{"formula": "WSi2", "sg": "I4/mmm", "case": "interstitial P, under 1 bar each of PH3 and H2, if no compound forms", "xc": "r2SCAN+rVV10 on rescaled r2SCAN geometries", "remark": "not checked against measurements", "log10 of the solubility in P atoms per host atom (100 °C)": -86.1, "log10 of the solubility in P atoms per host atom (400 °C)": -47.3, "log10 of the solubility in P atoms per host atom (800 °C)": -29.2}
{"formula": "ruthenia (RuO2)", "sg": "P4_2/mnm, tetragonal", "case": "interstitial phosphorus atom, under 1 bar of P2, if no compound forms", "xc": "r2SCAN+rVV10 on rescaled r2SCAN geometries", "remark": "not checked against measurements; run without spin, though r2SCAN would give the crystal moments; beyond the dilute limit, so only a formal value", "log10 of the solubility in P atoms per host atom (100 °C)": 10.2, "log10 of the solubility in P atoms per host atom (400 °C)": 3.3, "log10 of the solubility in P atoms per host atom (800 °C)": 0.1}
{"formula": "PtAl2", "sg": "Fm-3m", "case": "interstitial P, P takes a site of Pt and pushes that atom out, under 1 bar of P2, if no compound forms", "xc": "RPBE on rescaled r2SCAN geometries", "remark": "not checked against measurements; the lowest interstitial has a host atom off its site, which may take a high barrier to reach; in the undisturbed crystal it would dissolve less, bind to vacancies much more strongly and perhaps move faster; beyond the dilute limit, so only a formal value", "log10 of the solubility in P atoms per host atom (100 °C)": 2.1, "log10 of the solubility in P atoms per host atom (400 °C)": -0.6, "log10 of the solubility in P atoms per host atom (800 °C)": -1.8}
{"formula": "W", "sg": "Pm-3n", "case": "P trapped at a vacancy, the lowest of the inequivalent W sites, vacancies in equilibrium, under 1 bar of P2, if no compound forms", "xc": "DFT (r2SCAN)", "remark": "not checked against measurements", "log10 of the solubility in P atoms per host atom (100 °C)": -5.2, "log10 of the solubility in P atoms per host atom (400 °C)": -4.6, "log10 of the solubility in P atoms per host atom (800 °C)": -4.2}